At the GGA-PBEsol level, Sc2InGaO6 (space group P1) (P1 order with 57% unlike pairs) (remark: doubtful: it includes the strain energy of another functional's geometry) shows a formation energy of -2.63 eV/atom.
At the WC level, Al1 Ga1 Lu2 O1 S5 (space group Cm) (remark: doubtful: it includes the strain energy of another functional's geometry) shows a formation energy of -1.59 eV/atom.
At the GGA-PBE level, C9 Ho2 La5 Mn4 (space group C2/m) shows a formation energy of -0.24 eV/atom.
At the PET-OMat-S (machine-learned potential) level, Al1 In1 N2 (space group Cm) shows a formation energy of -0.35 eV/atom.
According to GGA-PBE, Ag4Br3Cl (space group Pm-3m) has a formation energy of -0.40 eV/atom.
At the rVV10 level, B1 In1 N2 (space group P-6m2) shows a formation energy of 1.14 eV/atom.
At the GGA-PBEsol level, Ag6 C1 S1 (space group P-6m2) (remark: doubtful: it includes the strain energy of another functional's geometry) shows a formation energy of 0.69 eV/atom.
According to SCAN, Sn3Si4C5Ge2 (space group Cm) (remark: doubtful: it includes the strain energy of another functional's geometry) has a formation energy of 0.39 eV/atom.
According to r²SCAN, S2 Se2 Sn1 Zr1 (space group P3m1) (remark: doubtful: it includes the strain energy of another functional's geometry) has a formation energy of -1.08 eV/atom.
According to GGA-PBEsol, Cl6 Cs2 Li1 Sc1 (space group R-3m) has a formation energy of -2.16 eV/atom.
According to GGA-PBE, WP (tungsten phosphide) (space group P-6m2) has a formation energy of -0.41 eV/atom.
As measured, MnS2 (hauserite, Pa-3) has a formation enthalpy of -223.8 kJ/mol (298.15 K). At the LDA level, MnS<sub>2</sub> (manganese disulfide) (space group Pa-3) (remark: doubtful: it includes the strain energy of another functional's geometry) shows a formation energy of -0.72 eV/atom.